First-principles data

compound	space group	case	theory	result	experimental value
NaGeBO4	I-4	-	hybrid DFT (HSE06)	calculated least direct gap 6.89 eV; calculated band gap with spin-orbit coupling 6.53 eV	-
Ni2Li2C	P4/mmm, tetragonal	-	DFT (r2SCAN)	volume 11 Å³/atom	-
Sc3TeSe3	I4132	-	DFT (r2SCAN)	density 4.75 g/cm³; energy above competing phases 66 meV/atom; cohesive energy 4.90 eV/atom; states at Fermi level 0.45 per eV per atom	-
GeTe	Pnma, orthorhombic	-	DFT (r2SCAN)	density 5.57 g/cm³; energy above competing phases 60 meV/atom; cohesive energy 3.08 eV/atom	GeTe (R3m): cohesive energy = 589 kJ/mol (heats of formation); GeTe (rhombohedral, low-temperature, R3m): density = 6.2 g/cm³ (experimental density)
PHS2	Pna21, orthorhombic	-	DFT (r2SCAN)	bulk modulus 7 GPa	-
CaSr3O4	Pm-3m, cubic	temperature: 300	Boltzmann equation in PET-MAD, on a structure that the potential relaxed and DFT didn't	mean width of the phonons, as a share of their frequency, at 300 K by the Boltzmann equation in a learned potential 24.13 %	-
NbHf2Te2	I4/mmm, tetragonal	-	r²SCAN+D4	shear modulus 34 GPa; Young's modulus 84 GPa	-
SrGeOSe2	P212121, orthorhombic	-	r²SCAN+rVV10	bulk modulus 27 GPa	-
CoSrSi	P4/nmm, tetragonal	-	DFT (PBEsol)	phonon-limited resistivity at 300 K 19 μΩ cm	-
Hf2N	Pnnm	-	r²SCAN+rVV10	energy of formation -1.4 eV/atom	-
rocksalt MgS	-	-	derived from AMSET without the carriers' screening of phonons (r²SCAN's bands fitted to HSE06's, with spin-orbit coupling), and from the phonons' Boltzmann equation (r²SCAN+rVV10)	peak figure of merit with electrons at 600 K for the lattice scaled from 300 K 0.0476	-
Zr2V2C3	C2/m	-	DFT (r2SCAN)	shear modulus 135 GPa; Young's modulus 332 GPa	-